Ge(110), with one H on each top Ge atom, after adsorbing 4.4 HCl per nm², removal of one surface atom as GeHCl2(g), 1.36 nm² cell / rev-vdW-DF2//r2SCAN+rVV10 (remark: not checked against measurements; a rebuilt layer, which a real surface needn't reach; an upper bound) / lowest-energy removal cost among the sites examined, any ligands taken off the surface 2.66 eV